Q: What does r2SCAN meta-GGA give for H<sub>9</sub>RaTc (space group P6<sub>3</sub>/mmc, No. 194)?
A: The calculated band gap is 4.14 eV.

Task: estimate the r2SCAN meta-GGA result for AgAs<sub>2</sub>Pd<sub>7</sub> (space group I4/mmm, No. 139).
Answer: nearest-neighbour bond length d(Pd–As) 2.46 Å, nearest-neighbour bond length d(Pd–Ag) 2.84 Å and shortest Pd–Pd distance 2.84 Å

Q: What does r2SCAN+U+rVV10 give for BrCl<sub>3</sub>Cu<sub>3</sub> (space group P6<sub>3</sub>/m, No. 176)?
A: The 3d-projected electron count per Cu site in the occupied bands is 9.7, the centroid of the occupied Cu 3d PDOS (E<sub>F</sub> = 0) is -1.98 eV, the 4p-projected electron count per Br site in the occupied bands is 5.5, the centroid of the occupied Br 4p PDOS (E<sub>F</sub> = 0) is -2.76 eV, the 3p-projected electron count per Cl site in the occupied bands is 5.6 and the centroid of the occupied Cl 3p PDOS (E<sub>F</sub> = 0) is -3.55 eV.

Task: estimate the r2SCAN meta-GGA result for Al<sub>5</sub>Mg (space group Amm2, No. 38).
Answer: average QTAIM charge of Mg 1.51 e and average QTAIM charge of Al -0.30 e

Task: estimate the r2SCAN meta-GGA result for La2Ga3Al (space group Fmmm).
Answer: maximum ρλ over the transport axes 26.6 ×10⁻¹⁶ Ω m²

Q: What does r2SCAN+U give for F<sub>8</sub>Mn<sub>2</sub>Pb (space group I-42m, No. 121)?
A: The m<sub>e</sub>* (∥ ab) is 1.8 mₑ and the conduction-band effective mass along c is 2.1 mₑ.

Task: estimate the r2SCAN meta-GGA result for BaNpO3 (space group Pm-3m).
Answer: calculated band gap 1.06 eV

Task: estimate the r2SCAN meta-GGA result for Ge<sub>5</sub>Ir<sub>4</sub> (space group P-4c2, No. 116).
Answer: first-order pressure coefficient of the electronic gap 2.5 meV/GPa, calculated change in band gap per unit volumetric strain -0.48 eV, calculated change in the smallest direct energy gap per unit volumetric strain -0.12 eV and K 192 GPa